DFT results

1. Ni3Ba3As4 (space group Fmmm, #69): r2SCAN net moment 0.00 μB per atom